Computed values

r²SCAN gives an O atom (bonded to 1 In, 1 Ga and 2 Zn; 3.44 Å from the defect) at interstitial H (charge -1; as H on metal; nearest metals In at 1.8 Å, Zn at 2.7 Å, Zn at 2.7 Å, Ga at 2.9 Å and Ga at 3.3 Å) in amorphous InGaZnO4 with a low mass density of 5.24 g cm⁻³ (remark: such values missed their lab check; a learned potential made the glass; usually not the lowest form at this charge) a quadrupole coupling C_Q of ¹⁷O of -2.69 MHz and a field-gradient asymmetry η of 0.59.